Simulation summary

PET-OMat-S (machine-learned potential) predicts that Co$_4$NbTi (R$\bar{3}$m) has a formation energy per atom of -0.2 eV per atom.
rev-vdW-DF2 predicts that ordered Si$_{2.5}$Sn$_{0.5}$C$_2$ (R3m) (3 GPa) has a calculated band gap E$_g$ of 0.0 eV.
PET-OMat-S (machine-learned potential) predicts that Nb$_2$ScAsS$_4$ (P$\bar{3}$m1) has a mean atomic volume of 20 A^3/atom.
LAK gives Bi$_2$Se$_3$ (R$\bar{3}$m) a density of states N(E) averaged over approximately E$_F$ ± 0.2 eV of 0.150 states/eV per atom.